DFT results

amorphous InGaZnO₄, In atom (bonded to 6 O; 2.56 Å from the defect) at interstitial H (charge -1; as a hydroxyl; nearest metals Zn at 2.4 Å, Zn at 2.5 Å, In at 2.6 Å, Zn at 3.0 Å and Ga at 3.4 Å) by HSE06 on r2SCAN geometries (remark: such values missed their lab check, which had only other elements; a learned potential made the glass; metals trap two of the electrons, and in HSE06 such forms are almost never as stable as charge +1) => quadrupole coupling constant C_Q of ¹¹⁵In -213 MHz